{"formula": "an extra Y atom in amorphous Si3N4", "case": "charge +2, mean over cells' lowest sites", "xc": "r2SCAN", "remark": "this method missed its lab check; a learned potential made the glass; the guest binds to a flaw of the glass in some cells; charge or spin leaves the guest in some cells; an electronic state is unsure", "distance between Y and the closest atom [Å]": 2.23}
{"formula": "Rh (elemental rhodium)", "sg": "Fm-3m", "case": "substitutional Y (Rh site) at the 1/2⟨110⟩ dislocation of 60° character, dislocation with b = 1/2⟨110⟩ lying along ⟨110⟩ in the (111) slip plane, defect–image distance 8.0 Å along the line", "xc": "PBEsol", "dNN(Y) in the bulk [Å]": 2.7, "Löwdin partial charge of Y in bulk material [e]": -0.18}
{"formula": "Ru (elemental ruthenium)", "sg": "P6₃/mmc", "case": "substitutional Y on the Ru site at a prismatic ⟨a⟩ edge dislocation, slip vector 1/3⟨11-20⟩, slip plane (1-100), dislocation line parallel to [0001], linear defect density 1 per 8.5 Å", "xc": "PBEsol", "shortest interatomic distance to Y at the core [Å]": 2.74, "net charge of Y at the dislocation core from Löwdin population analysis [e]": -0.08, "core-centre distance of the minimum-energy site [Å]": 1.6, "percentage excess in Voronoi volume at its preferred site in the pristine core [%]": 21.2}
{"formula": "Ni (nickel)", "sg": "Fm-3m", "case": "yttrium replacing nickel at the pure edge (1/2)⟨110⟩ dislocation, dislocation with b = 1/2⟨110⟩ lying along ⟨112⟩ in the (111) slip plane, defect–image distance 8.7 Å along the line", "xc": "RPBE", "shortest interatomic distance to Y at the core [Å]": 2.71, "net charge of Y at the dislocation core from Löwdin population analysis [e]": -0.31, "Hirshfeld moment on the Y atom at the dislocation core [μ_B]": 0.16, "core-centre distance of the minimum-energy site [Å]": 2.8, "percentage excess in Voronoi volume at its preferred site in the pristine core [%]": 4.4}
{"formula": "Y atom dissolved interstitially in amorphous Si₄O₅N₂", "case": "charge state +2, ground-state site in each structural model, averaged over models", "xc": "r2SCAN", "remark": "this method missed its lab check; a learned potential made the glass", "distance between Y and the closest atom [Å]": 2.13}